Simulation summary

[rev-vdW-DF2] ordered Sn0.125Ge0.875Se (space group Cm), +1% uniaxial deformation along [100]: a-axis lattice constant = 8.933 angstrom, unit-cell edge length b = 7.815 angstrom, cell parameter along the c axis = 11.05 angstrom, mass density = 5.419 g/cm^3, ⟨d_NN⟩ = 2.601 angstrom, minimum distance from Sn to its nearest neighbors = 2.793 angstrom
[PBE+D3(BJ)] ordered W0.5Mo0.5Te2 (space group P21/m), +2.4% uniaxial deformation along [100]: a-axis lattice constant = 6.448 angstrom, unit-cell edge length b = 3.446 angstrom, cell parameter along the c axis = 13.26 angstrom, mass density = 8.943 g/cm^3, ⟨d_NN⟩ = 2.730 angstrom, minimum distance from Te to its nearest neighbors = 2.692 angstrom
[r2SCAN] Pd4Se (space group P-421c): a-axis lattice constant = 5.278 angstrom, cell parameter along the c axis = 5.696 angstrom, mass density = 10.56 g/cm^3, ⟨d_NN⟩ = 2.472 angstrom, minimum distance from Pd to its nearest neighbors = 2.472 angstrom, longest Pd bond length in the first coordination shell = 3.142 angstrom; vs experiment: a = 5.232, c = 5.647 Å (tetragonal), density = 10.74 g/cm³ (pycnometry)
[PBEsol] MgTaNbO6 (space group P-421m), ε_biax = -1.2% in the (001) plane: a-axis lattice constant = 4.669 angstrom, cell parameter along the c axis = 9.238 angstrom, mass density = 6.499 g/cm^3, ⟨d_NN⟩ = 1.983 angstrom, minimum distance from Nb to its nearest neighbors = 1.970 angstrom, longest Nb bond length in the first coordination shell = 1.992 angstrom
[r2SCAN] HfSiO4 (space group I41md), at 15 GPa: a-axis lattice constant = 6.238 angstrom, cell parameter along the c axis = 5.903 angstrom, mass density = 7.824 g/cm^3, ⟨d_NN⟩ = 1.779 angstrom, minimum distance from Si to its nearest neighbors = 1.704 angstrom, longest Si bond length in the first coordination shell = 1.910 angstrom; vs experiment: HfSiO4 (phase not stated) at ambient pressure: density = 6.97 g/cm³
[PBE] SnGe2N4 (space group R3m), ε_biax = +2.4% in the (0001) plane: a-axis lattice constant = 6.214 angstrom, cell parameter along the c axis = 14.90 angstrom, mass density = 6.399 g/cm^3, ⟨d_NN⟩ = 2.030 angstrom, minimum distance from N to its nearest neighbors = 1.991 angstrom, longest N bond length in the first coordination shell = 2.178 angstrom
[r2SCAN] HfTi2IrSi4 (space group Pm), ε_biax = -1.2% in the (001) plane: a-axis lattice constant = 4.926 angstrom, unit-cell edge length b = 3.732 angstrom, cell parameter along the c axis = 6.463 angstrom, mass density = 8.092 g/cm^3, ⟨d_NN⟩ = 2.478 angstrom, minimum distance from Hf to its nearest neighbors = 2.623 angstrom
[PBE] MnZrO3 (space group R3c), -3% biaxial strain in the (0001) plane: a-axis lattice constant = 5.243 angstrom, cell parameter along the c axis = 15.06 angstrom, mass density = 5.398 g/cm^3, ⟨d_NN⟩ = 2.049 angstrom, minimum distance from Zr to its nearest neighbors = 2.047 angstrom, longest Zr bond length in the first coordination shell = 2.188 angstrom
[PBEsol] Y6ScInN8 (space group C2/m): a-axis lattice constant = 22.05 angstrom, unit-cell edge length b = 3.391 angstrom, cell parameter along the c axis = 5.884 angstrom, mass density = 6.103 g/cm^3, ⟨d_NN⟩ = 2.367 angstrom, conventional unit cell angle β = 95.39 deg
[PBE] ordered Mg0.5Zn0.5In2O4 (space group F-43m), at 9 GPa: a-axis lattice constant = 8.861 angstrom, mass density = 6.464 g/cm^3, ⟨d_NN⟩ = 2.046 angstrom, minimum distance from Zn to its nearest neighbors = 1.998 angstrom, longest Zn bond length in the first coordination shell = 1.998 angstrom, volumetric change = -5.699 %
[LDA] MnO (space group I-4m2), ε_biax = +1.5% in the (001) plane: a-axis lattice constant = 3.319 angstrom, cell parameter along the c axis = 4.125 angstrom, mass density = 5.184 g/cm^3, ⟨d_NN⟩ = 1.954 angstrom, minimum distance from O to its nearest neighbors = 1.954 angstrom, longest O bond length in the first coordination shell = 1.954 angstrom; vs experiment: unstrained MnO (Fm-3m): density = 5.46 g/cm³ (298 K)
[PBE] VWN2 (space group Imm2), +0.8% uniaxial deformation along [001]: a-axis lattice constant = 2.824 angstrom, unit-cell edge length b = 5.515 angstrom, cell parameter along the c axis = 4.919 angstrom, mass density = 11.39 g/cm^3, ⟨d_NN⟩ = 2.132 angstrom, minimum distance from V to its nearest neighbors = 2.131 angstrom
[PBE] CoNi2Cu (space group R3m), -1.2% uniaxial strain along [11-20]: a-axis lattice constant = 2.498 angstrom, cell parameter along the c axis = 24.79 angstrom, mass density = 8.994 g/cm^3, ⟨d_NN⟩ = 2.462 angstrom, minimum distance from Ni to its nearest neighbors = 2.458 angstrom, longest Ni bond length in the first coordination shell = 2.539 angstrom
[r2SCAN] AgIn (space group C2/m), ε_biax = -1.5% in the (001) plane: a-axis lattice constant = 4.913 angstrom, unit-cell edge length b = 3.632 angstrom, cell parameter along the c axis = 4.902 angstrom, mass density = 8.925 g/cm^3, ⟨d_NN⟩ = 2.861 angstrom, minimum distance from In to its nearest neighbors = 2.861 angstrom
[PBEsol] PbSnSeTe (space group R3m), ε_biax = -3.6% in the (0001) plane: a-axis lattice constant = 4.223 angstrom, cell parameter along the c axis = 22.29 angstrom, mass density = 7.706 g/cm^3, ⟨d_NN⟩ = 3.012 angstrom, minimum distance from Pb to its nearest neighbors = 3.050 angstrom, longest Pb bond length in the first coordination shell = 3.165 angstrom
[PBEsol] rhodplumsite (Rh3Pb2S2), ε_biax = +1% in the (0001) plane: a-axis lattice constant = 5.770 angstrom, cell parameter along the c axis = 13.68 angstrom, mass density = 9.942 g/cm^3, ⟨d_NN⟩ = 2.467 angstrom, minimum distance from Rh to its nearest neighbors = 2.311 angstrom, longest Rh bond length in the first coordination shell = 2.311 angstrom; vs experiment: Rh3Pb2S2 (rhodoplumsite, rhombohedral, R-3m): a = 5.73 Å (natural mineral); unstrained Rh3Pb2S2 (rhombohedral, R-3m): density = 10.08 g/cm³ (calculated from X-ray cell)
[PBE] ordered Sc0.6Al0.4N (space group R-3m), -0.75% uniaxial deformation along [11-20]: a-axis lattice constant = 3.086 angstrom, cell parameter along the c axis = 37.53 angstrom, mass density = 4.188 g/cm^3, ⟨d_NN⟩ = 2.146 angstrom, minimum distance from N to its nearest neighbors = 2.099 angstrom, longest N bond length in the first coordination shell = 2.227 angstrom
[LDA] ordered Sn0.125Si0.375Ge0.5 (space group P-43m): a-axis lattice constant = 5.641 angstrom, mass density = 4.565 g/cm^3, ⟨d_NN⟩ = 2.427 angstrom
[PBEsol] cubic LaAlO3 (space group Pm-3m), -1.5% uniaxial deformation along [111]: a-axis lattice constant = 3.760 angstrom, mass density = 6.683 g/cm^3, ⟨d_NN⟩ = 2.033 angstrom, minimum distance from O to its nearest neighbors = 1.880 angstrom, longest O bond length in the first coordination shell = 1.880 angstrom, mean lateral strain ε_lat = 0.303 %; vs experiment: unstrained LaAlO3 (perovskite, Pm-3m): a = 3.79 Å (cubic perovskite cell); unstrained LaAlO3 (pseudocubic perovskite, R-3c): density = 6.51 g/cm³ (single crystal, 298 K)
[PBE] Ru5Pt (space group P-6m2), ε_biax = +0.75% in the (0001) plane: a-axis lattice constant = 2.755 angstrom, cell parameter along the c axis = 13.00 angstrom, mass density = 13.62 g/cm^3, ⟨d_NN⟩ = 2.646 angstrom, minimum distance from Ru to its nearest neighbors = 2.612 angstrom, longest Ru bond length in the first coordination shell = 2.778 angstrom
[r2SCAN] ordered Sc0.5In0.5N (space group Pmn21), +0.8% uniaxial deformation along [001]: a-axis lattice constant = 3.491 angstrom, unit-cell edge length b = 6.916 angstrom, cell parameter along the c axis = 4.973 angstrom, mass density = 5.194 g/cm^3, ⟨d_NN⟩ = 2.113 angstrom, minimum distance from N to its nearest neighbors = 2.095 angstrom
[PBE] tetragonal WSi2 (space group I4/mmm): a-axis lattice constant = 3.229 angstrom, cell parameter along the c axis = 7.868 angstrom, mass density = 9.714 g/cm^3, ⟨d_NN⟩ = 2.613 angstrom; vs experiment: a = 3.212, c = 7.835 Å (MoSi2 type), density = 9.86 g/cm³
[PBE] NiSi2 (space group Fm-3m): a-axis lattice constant = 5.451 angstrom, mass density = 4.710 g/cm^3, ⟨d_NN⟩ = 2.360 angstrom; vs experiment: a = 5.4 Å (C1), density = 4.89 g/cm³ (cubic)
[r2SCAN] zinc-blende GaAs (space group F-43m): a-axis lattice constant = 5.668 angstrom, mass density = 5.277 g/cm^3, ⟨d_NN⟩ = 2.454 angstrom; vs experiment: a = 5.653 Å (zincblende, 300 K), density = 5.32 g/cm³ (semi-insulating)